First-principles data

With PET-OMat-S (machine-learned potential), we obtain for SrLi2GeS2Se2 (C2) a volume of 23.1 Å³ per atom.
Calculations on AuK3CsCl3 (Pm-3m) (+3% biaxial strain in the (111) plane, other dimensions held) with HISS+SOC yield a calculated smallest direct gap of 4.492 eV.
With HSE06+D3(BJ), we obtain for InSbS3 (Cmc2_1) (-1.2% uniaxial strain along [010]) a calculated smallest direct gap of 1.735 eV, an energy relative to the unstrained cell of 0.526 meV/atom and a uniaxial stress, positive in tension of -0.661 GPa.
With HSEsol+SOC, we obtain for Al3InP2Sb2 (Cm) a volume of 25.2 Å³ per atom.
With r2SCAN, we obtain for ZnCdMg2S4 (P-42m) a volume of 22.5 Å³ per atom.
Calculations on AlPt2 (Cmc2_1) with EAM (force field) (remark: doubtful: it relaxed to a cell whose proportions differ from the given one's by over 8%; without LO-TO splitting) yield a highest zone-center phonon of 288 cm⁻¹.
Calculations on silicon(IV) sulfide (SiS2) (P3_221) (at 4.5 GPa) with HSE06 yield a lowest optical phonon at the zone centre (negative if imaginary) of 77.57 cm⁻¹.
Calculations on W2TaS2Se4 (P3m1) with vdW-DF3-opt1 yield a volume of 19.8 Å³ per atom.
With HSE06, we obtain for Cd2MgSe3 (P-3m1) a calculated band gap of 1.03 eV.
With PBEsol, we obtain for ordered Mg0.4Zn0.6S (R3m) (+3.38% shear strain between [1-100] and [11-20]) (remark: without LO-TO splitting) a highest zone-center phonon of 393 cm⁻¹.
With SevenNet-0 (machine-learned potential), we obtain for Ti3TaSi2Ge2 (Pm) a shear modulus (Hill average) of 46.91 GPa, a Young's modulus (Hill average) of 124.8 GPa, a Poisson's ratio (Hill average) of 0.330, a longitudinal speed of sound in a polycrystal of 5.127 km/s, a transverse speed of sound in a polycrystal of 2.585 km/s and an elastic Debye temperature of 345.7 K.
With SOGGA, we obtain for zinc-blende ZnSe (F-43m) (remark: doubtful) a static dielectric constant of 10.1. In the lab, it shows a static permittivity of 9.2 (zincblende).
Calculations on CuIr2Hf (P4/mmm) with rev-vdW-DF2 yield a lowest optical phonon at the zone centre (negative if imaginary) of 111.6 cm⁻¹.
Calculations on Sn2CaS3 (I4/mmm) with mTASK (remark: doubtful) yield a calculated band gap of 0.80 eV.
With r2SCAN+rVV10, we obtain for Pb4KCs3O6 (R3) an electron effective mass of 0.39 electron masses.
With r2SCAN+rVV10, we obtain for CdHg2In3Sb3Te3 (Cm) a volume of 34.7 Å³ per atom.
Calculations on HfLaP2 (R-3m) with PBEsol yield a formation energy of -1.46 eV per atom.
With PBEsol, we obtain for GaAgPd2 (P4/mmm) a resistivity times mean free path, ρλ (mean over directions) of 10.95 10⁻¹⁶ Ω m², a resistivity times mean free path, ρλ (in the basal plane) of 12.13 10⁻¹⁶ Ω m², a resistivity times mean free path, ρλ (along c) of 9.172 10⁻¹⁶ Ω m², a Poisson's ratio (Hill average) of 0.353, a longitudinal speed of sound in a polycrystal of 4.561 km/s and a transverse speed of sound in a polycrystal of 2.174 km/s.
Calculations on SnHf4C2Se (P-6m2) with MACE-MPA-0 (machine-learned potential) yield a lowest optical phonon at the zone centre (negative if imaginary) of 58.67 cm⁻¹.
Calculations on chalcopyrite CuBTe2 with PBEsol (remark: doubtful) yield a static dielectric constant of 12.6.
Calculations on Au2CaF8 (C2/m) with r2SCAN+rVV10 yield a calculated band gap of 2.51 eV.
With LDA, we obtain for ZnHfZr (I4mm) a lowest optical phonon at the zone centre (negative if imaginary) of 131.7 cm⁻¹.
With PBEsol, we obtain for GaAl3P2Sb2 (Pm) a hole mass (harmonic mean over directions) of 0.256 m_e, a shear modulus (Hill average) of 35.66 GPa, a Young's modulus (Hill average) of 90.96 GPa, a highest zone-centre vibration of the computed cell of 417.3 cm⁻¹, an energy of mixing from Al2PSb and Ga2PSb in the Pmc21 structure of 0.316 meV/atom and a Poisson's ratio (Hill average) of 0.275.
Calculations on ZnCoRhNb (I-4m2) (at 20 GPa) with r2SCAN yield a lowest optical phonon at the zone centre (negative if imaginary) of 189.3 cm⁻¹.
With MACE-MPA-0 (machine-learned potential), we obtain for HfTiZrN3 (Imm2) a formation energy of -1.75 eV per atom.
With rVV10, we obtain for Mo3Ta3Sb2 (R32) a formation energy of 0.04 eV per atom.
With LDA, we obtain for ZnNa2O2 (I4/mmm) a volume of 13.3 Å³ per atom.
Calculations on chalcopyrite CuBS2 (-0.5% uniaxial strain along [110]) with PBEsol yield a lowest optical phonon at the zone centre (negative if imaginary) of 103.5 cm⁻¹, a mean electronic relative permittivity of 8.679 and a long-wavelength refractive index (mean over directions) of 2.946.
With PBEsol+DMFT, we obtain for VFeP (P63/mmc) a largest lasting moment of a d shell in the paramagnet of 0.294 μB, a largest instantaneous moment of a d shell of 1.817 μB and a mass enhancement of the quasiparticles of 1.379.
With HSE06, we obtain for Hg2Cd2SeS3 (C2) an electron effective mass of 0.10 electron masses.
Calculations on NaSr2InBr6 (R3) with GAM yield an electron effective mass of 0.88 electron masses.
Calculations on SnVS2Te2 (P3m1) with HISS yield a largest spin moment on one atom of 1.978 μB.